First-principles data

Mg2PdSb (Fm-3m) | DFT (r2SCAN) | energy of formation: -0.4 eV per atom
tetragonal PbPoO3 (P4_1), temperature: 300 | Boltzmann equation in PET-MAD, on a structure that the potential relaxed and DFT didn't | mean lattice thermal conductivity at 300 K by the Boltzmann equation in a learned potential: 0.91 W/(m K) | lattice thermal conductivity in its best direction at 300 K by the Boltzmann equation in a learned potential: 0.99 W/(m K) | lattice thermal conductivity in its worst direction at 300 K by the Boltzmann equation in a learned potential: 0.88 W/(m K) | ratio of the best direction's lattice thermal conductivity to the worst's at 300 K by the Boltzmann equation in a learned potential: 1.13 | mean lattice thermal conductivity with one isotope of each element at 300 K by the Boltzmann equation in a learned potential: 0.91 W/(m K) | mean width of the phonons, as a share of their frequency, at 300 K by the Boltzmann equation in a learned potential: 6.45 %
monoclinic HfSe2S (P2_1/m) | r2SCAN+rVV10 | density: 6.86 g/cm³ | energy above competing phases: -6 meV/atom | cohesive energy: 5.06 eV/atom
triclinic Ba3Ru2O10 (P-1) | DFT (r2SCAN) | energy of formation: -1.8 eV per atom